DFT results

* reaction Rh(EtCp)* → Rh* + (EtCp)* on Rh(111): r²SCAN+rVV10//rev-vdW-DF2 (remark: the same calculation in rev-vdW-DF2 missed its lab check; DFT didn't follow the whole path; the slab's lower magnetic state isn't used) E_a from the adsorbed reactant 1.00 eV
* the reaction RuF* → Ru* + F* on Ru(0001) precovered with 23.6 B per nm², 1.02 nm² cell: optB88-vdW//rev-vdW-DF2 (remark: the same calculation in rev-vdW-DF2 missed its lab check on clean surfaces' barriers; the layer has a lower arrangement that the search missed; the search may have missed a lower arrangement of the layer; only an estimate, as no saddle converged; the top lies below the separated reactants or products) E_a from the adsorbed reactant -0.02 eV, transition-state destabilisation relative to the clean surface, both energies referenced to the gas (positive = less stable) -2.08 eV